surface reaction O₂(ad) → 2 O(ad) on Ir(111) with coadsorbed CH₂CHCH₂ (1.9 nm⁻²), 1.03 nm² surface supercell by rev-vdW-DF2 (remark: not checked against measurements) => reaction energy with each species adsorbed separately -2.18 eV
one Cl atom replacing one O atom in amorphous In-Ga-Zn oxide (In:Ga:Zn atomic ratio 2:1:2), O site, original bond lengths Zn–O 1.88 Å, Ga–O 2.07 Å, In–O 2.16 and 2.34 Å by HISS (remark: a learned potential made the glass; not checked against measurements; one site in one model) => (-1/+1) defect level below the bottom of the conduction band -0.25 eV
missing vanadium atom on the C40 VSi₂(112̄0) surface terminated by a mixed silicon–vanadium layer, lowest-energy termination, no surface reconstruction by DFT-PBEsol (remark: not checked against measurements; a lower form of the defect may exist; may include the magnetism of the slab's underside; uses lower magnetic states in which it wasn't relaxed; this ideal face wouldn't be stable in equilibrium) => E_f^eff at 300 °C (relative to stoichiometric bulk) 0.22 eV
single gas-phase pair of neutral Na and V atoms, lowest-energy electronic state found by scalar-relativistic r2SCAN => E(next) − E(lowest) for the electron configurations found at R = 0.6 Å 0.56 eV, E(next) − E(lowest) for the electron configurations found at R = 0.7 Å 0.59 eV, E(next) − E(lowest) for the electron configurations found at R = 0.8 Å 0.80 eV, E(next) − E(lowest) for the electron configurations found at R = 0.9 Å 0.01 eV, E(next) − E(lowest) for the electron configurations found at R = 1 Å 0.90 eV, E(next) − E(lowest) for the electron configurations found at R = 1.5 Å 0.96 eV
titanium at the [11̄0] tilt Σ11 (113) symmetric coincidence-site-lattice grain boundary in FCC Cu, on the Cu site under the strongest compression, 1 solute/0.85 nm² by DFT (r2SCAN) (remark: this method missed its lab check) => segregation energy relative to a substitutional site in bulk Cu (negative = favorable segregation) -0.01 eV
W-substituted orthorhombic Pca2_1 Hf₀.₅Zr₀.₅O₂ (W on 12.5% of cation sites) compensated by vacancies on 6.25% of cation sites, σ = 0, single SQS configuration, Zr₁₄Hf₁₂W₄O₆₄ by DFT (LDA) => one third of the trace of the static dielectric tensor at fixed strain 27.7, low-frequency dielectric constant along [100], the long axis, at constant strain 23.1, static relative permittivity ε_r along the b axis at constant strain 28.1, static dielectric constant along the polar c axis at fixed strain 31.9
Ir adatom on free-standing 1T-phase PtSe₂ monolayer with a single Pt monovacancy, adatom arriving from the upper side, at its relaxed position by r2SCAN+rVV10 => Q_B(Ir) 0.19 e, Ir magnetic moment (Hirshfeld) 0.00 μ_B, N↑ − N↓ 1 μ_B, d_min(Ir–Se) 2.29 angstrom
tetragonal polymorph of ZrO₂ (P42/nmc) with titanium replacing 6.25% of the host cations, film constrained in plane to the (001) net of the polar phase, biaxially strained by -1%, own lowest-energy orientation, alloy modeled by one Zr₃₀Ti₂O₆₄ SQS by DFT-PBEsol (remark: the same calculation in r2SCAN+rVV10 missed its lab check) => energy above the polar Pca2_1 film 19.9 meV per formula unit
fourth transition state in the aqueous cleavage of the Si-O bond of SiF3-OGe(OH)3 (a cluster model of SiGe's oxide) by HF with H3O⁺, 3 further explicit waters, etchant at 1 mol/L, its parts already together, associative path; at this point: Si-O breaks by ωB97M-V/SMD//B3LYP-D4 => Si-O WBO (bond to leaving group) 0.04, IAO charge on the central Si atom 2.07 e, IAO-derived partial atomic charge on the O being displaced -0.84 e
dissociation step Mo(NH)Br₄(ad) → MoBr₄(ad) + NH(ad) on β-Mo₂N(001) with mixed Mo/N termination by harmonic transition-state theory on r2SCAN+rVV10//rev-vdW-DF2 (remark: the same calculation in rev-vdW-DF2 missed its lab check on barriers; further bonds break past the saddle) => log10 of the rate constant of the forward reaction in s⁻¹ at 200 °C 3.2, log10 of the rate constant of the forward reaction in s⁻¹ at 300 °C 5.1, log10 of the rate constant of the forward reaction in s⁻¹ at 400 °C 6.4
cubic BAs (space group F-43m), Cl on As's site, in the growth that favours it most, with chemical potentials relative to the elements of -1.41 eV for Cl and 0 eV for As by r2SCAN with HSE06 band edges (remark: the defect may not keep this charge in a larger cell; not checked against measurements) => energy of formation for net charge -2 with the electron chemical potential at the VBM 10.03 eV
diamond cubic Si (space group Fd-3m), As on Si's site next to B on Si's site, charge 0, C3v symmetry, local vibrational mode: the highest of 2, 2-fold degenerate by DFT (r2SCAN) => ¹¹B→¹⁰B isotope shift of the harmonic frequency for the defect's B atom 24.3 1/cm
gas-phase reaction Co(Me-amd)2 → CoH(Me-amd) + CH3NC(CH3)NCH2, Me-amd: N,N'-dimethylacetamidinate by transition-state theory on r2SCAN-D4//ωB97M-V with Lindemann falloff (remark: the same calculation in ωB97M-V missed its lab check on main-group rates; the saddle lies below the separated products; a ground state's spin is unsure; a bond opens before this saddle, over an unknown barrier) => upper bound on the rate constant as log10(k/s⁻¹), 300 °C, 100 Pa N₂ -4.9
amorphous InGaZnO4 of low density (5.24 g/cm³), O atom (bonded to 1 In, 2 Ga and 1 Zn; 3.37 Å from the defect) at an O vacancy holding one H (charge +1; as H on metal; the missing O was bonded to 2 In and 2 Zn; nearest metals Zn at 1.7 Å, In at 2.3 Å, Zn at 2.4 Å, In at 2.8 Å and Zn at 4.3 Å) by LAK on r2SCAN geometries (remark: such values missed their lab check; a learned potential made the glass; includes a lasting rearrangement of the glass) => ¹⁷O quadrupolar coupling constant C_Q -0.78 MHz
aqueous cleavage of the Zn-O bond of Zn(OH)(H2O)2-OSn(OH)3 (a cluster model of an oxide of In, Ga, Zn or Sn, such as IGZO or ITO) by water, hydrolysis pathway, in pure water, 3 extra water molecules treated explicitly by LC-ωPBE-D3(BJ)/SMD//B3LYP-D4 (remark: this method missed its lab check; the change with temperature is unreliable; the metal has fewer neighbors than in many solids, so may react far more easily than its film; the metal may hold too few waters; ωB97M-V's barriers on metals are below measured ones; forms with a further bridge, which can be much lower, were left out) => per-bond log10 TST rate (rate in s⁻¹) in water alone at T = 80 °C 8.5, per-bond log10 TST rate (rate in s⁻¹) in water alone at T = 160 °C 9.2
dissociation of SiBrI* into SiBr* and I* on the Si-terminated TiSi(210) surface (lattice parameters b < c < a) by harmonic transition-state theory on r2SCAN+rVV10//rev-vdW-DF2 (remark: the same calculation in rev-vdW-DF2 missed its lab check on barriers) => log10 of the rate constant of the forward reaction in s⁻¹ at 200 °C 10.7, log10 of the rate constant of the forward reaction in s⁻¹ at 300 °C 11.1, log10 of the rate constant of the forward reaction in s⁻¹ at 400 °C 11.3, log10 of the reverse reaction rate per site in s⁻¹ at unit coverages and 300 °C 12.2
clean TiN(100), reaction AlHMe2 → C2H6Al* + H* (by C-H scission, with the H going to the surface's N; AlHMe2 = hydridodimethylaluminium), 1.16 nm² surface unit cell by r2SCAN+rVV10 (remark: this method missed its lab check on barriers) => ΔE‡ (from the adsorbed state) 1.55 eV, apparent activation energy relative to the separated reactants -1.03 eV
hydroxylated m-HfO₂(1̄11) with terminal and bridging OH coverages of 2.3 and 2.3 nm⁻², surface O atom (bonded to W of the adsorbate; accepting an H bond from O; 1.0 Å above the adsorbate-free surface's top heavy atom) beside the adsorbed product of the step O-H* + WF6 → O-WF5* + HF, coverage 0.76 × 10¹⁴ cm⁻² by r2SCAN on r2SCAN+rVV10 geometries (remark: the product may have lower forms) => Bader atomic charge q(O) in the electronic ground state -0.85 e, Bader charge of O with the core hole (hole charge included) -0.54 e
K₄Au₇Ge₂ (space group R3̄m), cell and coordinates from the r²SCAN meta-GGA by DFT-PBEsol => ⟨v_F⟩ 5.59 ×10⁵ m/s
P21/c ZrO₂ with 6.25% of the cations replaced by Ba, charge-balanced by O vacancies at 3.12% site concentration, film constrained in plane to the (111) net of the polar phase, biaxially strained by +2%, own lowest-energy orientation, alloy modeled by one Zr₃₀Ba₂O₆₂ SQS by DFT-PBEsol (remark: not checked against measurements) => shortest axis of the pseudocubic unit cell 4.984 angstrom, b_pc (a_pc ≤ b_pc ≤ c_pc) 5.174 angstrom, longest pseudocubic axis 5.356 angstrom
Au2 adsorbed on single-layer 1T-HfS₂, adsorption only, no surface reaction by r2SCAN+rVV10 (remark: this method missed its lab check) => energy of the heaped or upright form less the flat-lying form -0.18 eV
oxidative attack of CH3C(O)OOH on the Si–H bond of the SiGe model cluster Si(GeH₃)₂F-H in aqueous solution, stepwise oxidative pathway, 1 M etchant, 3 added explicit waters by B3LYP-D4/C-PCM (remark: this method missed its lab check) => Gibbs free energy rise ΔG (25 °C, between the two barrier-defining points of ωB97M-V) 77.9 kJ/mol
gas-phase dissociation HfCl3(OiPr)⁺ → HfCl3⁺ + OiPr by ωB97M-V//ωB97X-D3(BJ) (remark: not checked against measurements) => dissociation energy at 0 K 3.12 eV
the aqueous cleavage of the Mo-O bond of MoO2(OH)-OMoO2OH (a cluster model of MoO3) by Cl⁻, 3 further explicit waters, etchant at 1 mol/L, a path on which the metal first binds the new group by ωB97M-V/C-PCM//B3LYP-D4 (remark: this method missed its lab check; the vibrations don't confirm a saddle; includes the metal's uptake of water; the metal may hold too few waters; forms with a further bridge, which can be much lower, were left out) => ΔG of TS2 vs. separated reactants (Mo–O cleavage, 25 °C) 9.5 kJ/mol